CaMgC4 (Cm), neutral C vacancy (site 4 of 4), 24-atom cell by PBEsol => calculated largest energy gap near the Fermi level 0.384 eV, calculated energy gap between occupied and unoccupied states 0.384 eV
As2GaIn2Sb(11-20) (P3m1), thickness t = 8.8 Å by HSEsol => CBM depth below vacuum 3.92 eV